Computed values

[HLE17] ordered MgS0.2Te0.8 (No. 160): hole mass (harmonic mean over directions) = 0.657 m_e
[OFR2] Ba2SrV2O8 (No. 166): hole mass (harmonic mean over directions) = 2.478 m_e
[DFT-PBEsol] Ba2TiSnS6 (No. 148): hole mass (harmonic mean over directions) = 0.449 m_e, shear modulus (Hill average) = 21.79 GPa, Young's modulus (Hill average) = 59.23 GPa, highest zone-centre vibration of the computed cell = 371.6 cm⁻¹, Poisson's ratio (Hill average) = 0.359, longitudinal speed of sound in a polycrystal = 4.674 km/s
[MS0] MgCdZnS3 (No. 8): hole mass (harmonic mean over directions) = 0.547 m_e
[vdW-DF-cx] ordered AlP0.5As0.25Sb0.25 (No. 38): hole mass (harmonic mean over directions) = 0.266 m_e
[DFT-PBEsol] ordered Hg0.5Zn0.5S (No. 156) (remark: doubtful: the gap is so narrow that the bands may be inverted): hole mass (harmonic mean over directions) = 0.147 m_e
[MVS] Na2SbInTe4 (No. 10): hole mass (harmonic mean over directions) = 0.523 m_e
[DFT-PBEsol] CsRbK2MgAs2 (No. 160): hole mass (harmonic mean over directions) = 1.541 m_e